Calculations on HfZr2CN2 [P-3m1, no. 164] (keeping the HfNb2CN2 lattice) with WC yield a density of states within about 0.2 eV of the Fermi level of 0.264 states/eV per atom.
With GGA-PBEsol, we obtain for TaNbSi [P3m1, no. 156] a lowest optical phonon at the zone centre (negative if imaginary) of 138.2 cm⁻¹, a resistivity from phonons at 300 K (in the basal plane) of 20.21 μΩ cm, a resistivity from phonons at 300 K (along c) of 30.09 μΩ cm, an electron-phonon coupling constant λ of 0.579 and an electrons' mean free path at 300 K of 6.095 nm.
With PW91, we obtain for ordered In0.5Ga0.5N [P-4m2, no. 115] (-2.4% uniaxial deformation along [001]) an energy relative to the unstrained cell of 2.894 meV/atom and a uniaxial stress, positive in tension of -2.649 GPa.
Calculations on VTaCP [P-6m2] with SevenNet-0 (machine-learned potential) (remark: without LO-TO splitting) yield a top optical phonon of 549 cm⁻¹.